First-principles data

| formula | case | theory | remark | result |
|---|---|---|---|---|
| low quartz (SiO2) | complex of C substituting for Si and a H interstitial defect, overall spin moment 0 μB when the defect charge is +1, 1 μB when it is 0, metastable arrangement when it is 0 | DD-r2SCAN | one charge is never the lowest (negative U); such values missed their lab check | lattice relaxation energy in charge state +1, starting from the relaxed structure of charge state 0 2.98 eV; lattice relaxation energy in charge state 0, starting from the relaxed structure of charge state +1 2.21 eV |
| subsurface N_i beneath Ni/Si-terminated NiSi(010) | b < a < c setting, N coverage 1.7 nm⁻², lowest-energy site ≤ 2.15 Å deep | rev-vdW-DF2 | this method missed its lab check on pure metals; a host atom moved far off its site; metastable, as a structure with a displaced host atom lies lower | absorption energy of N relative to NH3(g) − 3/2 H2(g) (negative = exothermic) 1.94 eV; E − E(N on surface) 2.16 eV |
| argutite (GeO2) | complex of F substituting for O and N substituting for O, charge +1, spin 1/2, about C2v symmetry, nucleus: O with 3 Ge at 1.88 to 1.92 Å, 2.7 Å from the atom with the most spin, mean of 4 alike | PBEsol on HSE06 geometries | - | ¹⁷O isotropic hyperfine coupling constant -0.98 MHz; A_dip(¹⁷O) (A∥ = A_iso + 2A_dip) -3.94 MHz; oxygen-17 quadrupole coupling constant (QCC) 7.29 MHz; local spin population from Voronoi analysis 0.020 electrons |
| the reaction CH3* + O* → CH2* + OH* on Ir(100) | - | harmonic transition-state theory on rev-vdW-DF2 | this method missed its lab check on barriers | lg(k_rev/s⁻¹) at 300 °C, site-normalised, unit coverages 3.8 |
| wurtzite ZnO with In on 12.5% of the cation sites and compensating vacancies on 6.25% of the cation sites | stress-free, one quasi-random Zn39In6O48 cell, uniform polarization reversal through the layered hexagonal structure | r2SCAN+rVV10 | - | volume per cation site at the transition state 23.16 Å³; c/a at the transition state 1.315; calculated electronic band gap (at the transition state) 1.27 eV |
| single Co adatom on a single pseudomorphic layer of Rh on Cu(111) | - | transition-state theory on RPBE with PBEsol's prefactor | not checked against measurements; the added element's arrangement is assumed | single-path hopping rate in the most favourable direction at 25 °C 1.8e+09 s⁻¹; single-path hopping rate in the most favourable direction at 100 °C 8.4e+09 s⁻¹; single-path hopping rate in the most favourable direction at 250 °C 4.8e+10 s⁻¹; single-path hopping rate in the most favourable direction at 400 °C 1.3e+11 s⁻¹ |
| reaction Rh(hfac)(CO)2(g) + 7/8 O2(g) → Rh(s) + 5/4 CF4(g) + 23/4 CO(g) + HF(g) | hfac: hexafluoroacetylacetonate | ωB97M(2) with measured sublimation enthalpies | the same calculation in ωB97M-V missed its lab check | ΔH_rxn(298 K) -1.83 eV |
| ZrO2 (polar orthorhombic, No. 29) doped with Sc on 3.12% of cation sites and H on 1.56% of anion sites | 0 GPa, Zr31ScO63H quasirandom supercell, single configuration | DFT-PBEsol | not checked against measurements | mean electronic dielectric constant 5.52 |
| one Cl atom on suspended monolayer hexagonal BN with a hexavacancy of one ring | - | r2SCAN+rVV10 | barely checked against measurements | Eb (most stable site, vs. free atom, positive when bound) 3.88 eV; E_ads(½ Cl2) at the deepest site -2.60 eV; change in adsorption energy from the pristine sheet to the deepest site, negative if more strongly bound -3.25 eV |
| bare Ge(100), with buckled dimers (p(2×2)) | band of the torsion of CH3 bonded to N (mixed with the skeletal bend at Hf bonded to two Ge and three N; 4 modes per cell) at the reacting site after the step Hf(NMe2)4 → Hf(NMe2)3* + NMe2*, 1.3 nm² cell | DFT-PBEsol | not checked against measurements; another conformer than in r2SCAN+rVV10; the product may have lower forms; rough, from few k-points | integrated IR absorption intensity per cell, summed over both in-plane polarisations 89 km/mol |
| a-In-Ga-O (cation ratio In:Ga = 2:1) | O atom (bonded to 3 In and 1 Ga; 2.99 Å from the defect) at an O vacancy holding one H (charge +1; as H on metal; the missing O was bonded to 2 In and 2 Ga; nearest metals Ga at 2.0 Å, In at 2.0 Å, In at 2.2 Å, Ga at 2.5 Å and Ga at 3.7 Å) | DFT-r2SCAN | such values missed their lab check; a learned potential made the glass | ¹⁷O quadrupole coupling constant (C_Q) 1.90 MHz; electric field gradient asymmetry parameter 0.23 |
| vitreous GeSe | reaction Ge-Ge + H2 → Ge-H + H-Ge of one molecule with one Ge-Ge bond, for a typical Ge–Ge bond of 2.72 Å, with 2 Se and 1 Ge neighbors on the attacked atom and 2 Se and 2 Ge on the leaving atom, whose other bonds make angles of 114°, 115° and 127° with this bond | transition-state theory on r2SCAN+rVV10 | not checked against measurements; a learned potential made the glass; no tunnelling or back reaction | log10 of the attempt frequency in s⁻¹ at 900 °C, including the zero-point energy factor 11.7 |